DFT results

PET-OMAD-S (machine-learned potential) run on MoSe3 in P6322 finished: mean atomic volume = 22 Å³ per atom
DFT (r2SCAN) run on BaLaNSe in Pca21, orthorhombic finished: mean atomic volume = 30 Å³ per atom
SevenNet-l3i5 (machine-learned potential) run on In2BPAs2 in Imm2, orthorhombic finished: mean atomic volume = 22 Å³ per atom
DFT-PBEsol run on TiRu2Ni in P4/mmm, tetragonal finished: mean atomic volume = 13 Å³ per atom
MACE-MPA-0 (machine-learned potential) run on Ti2ZnGa3 in Cmmm, orthorhombic, -1.5% uniaxial strain along [100] finished: mean atomic volume = 15 Å³ per atom
AM05 run on Ni6CuAgAl4 in I4/mmm, tetragonal finished: mean atomic volume = 12 Å³ per atom
PET-OMat-S (machine-learned potential) run on RuCuCo in Pmm2, orthorhombic finished: mean atomic volume = 12 Å³ per atom
DFT (r2SCAN) run on ZnIrBr6 in R-3, rhombohedral finished: mean atomic volume = 25 Å³ per atom